{"formula": "YMg4Nb3 (001)", "sg": "P4/mmm", "xc": "r2SCAN meta-GGA", "surface energy [J/m²]": 0.88}